Crystal & Space group & Theory & Result \\
\hline
RhIr & C2/m, monoclinic & r2SCAN & EFG asymmetry (Rh) 0.19; principal component of the electric field gradient at the iridium site -1.21 ×10²¹ V/m²; EFG asymmetry (Ir) 0.40; unsigned quadrupole coupling constant (QCC) of Ir 23.9 MHz; highest Ir NQR frequency 12.3 MHz \\
C$_{12}$H$_5$Cl$_2$F$_4$Hg$_2$NO$_2$ & P2$_1$, monoclinic & r2SCAN+rVV10 & EFG asymmetry (N) 0.08 \\
NaAgOsCl$_6$ & P-31c, trigonal & r2SCAN & EFG asymmetry (Na) 0.36; principal component of the electric field gradient at the silver site -2.39 ×10²¹ V/m²; EFG asymmetry (Ag) 0.35 \\
Y4Al & I4/m & r2SCAN & EFG asymmetry (Al) 0.00 \\